At the RPBE//rev-vdW-DF2 level, an adlayer of CO on Al-terminated Al3Ti(110) (1.4 nm² cell) (remark: not checked against measurements; the surface itself rearranges; at best metastable in rev-vdW-DF2) shows an integral adsorption energy per adsorbate at 10.7 nm⁻² (negative if bound) of -0.32 eV and an integral adsorption energy per adsorbate at 12.9 nm⁻² (negative if bound) of -0.22 eV.
At the rev-vdW-DF2 level, the NH3* adlayer on C49-TiSi2(021) (Si termination, a < c < b) (1.36 nm² cell) (remark: not checked against measurements) shows an integral adsorption energy per adsorbate at 0.7 nm⁻² (negative if bound) of -0.76 eV, an integral adsorption energy per adsorbate at 3.7 nm⁻² (negative if bound) of -0.53 eV and an integral adsorption energy per adsorbate at 5.9 nm⁻² (negative if bound) of -0.33 eV.
At the optB88-vdW//rev-vdW-DF2 level, a layer of C6H6 adsorbed on the silicon-terminated (210) face of TiSi (indexed with b < c < a) (1.95 nm² cell) (remark: not checked against measurements) shows an integral adsorption energy per adsorbate at 4.1 nm⁻² (negative if bound) of -0.76 eV.
At the optB88-vdW//rev-vdW-DF2 level, an adsorbate layer of N(CH3)3 on Ni2Al3(10-11) with Al termination (1.21 nm² cell) (remark: not checked against measurements) shows an integral adsorption energy per adsorbate at 0.8 nm⁻² (negative if bound) of -1.15 eV, an integral adsorption energy per adsorbate at 1.7 nm⁻² (negative if bound) of -1.09 eV and an integral adsorption energy per adsorbate at 2.5 nm⁻² (negative if bound) of -1.05 eV.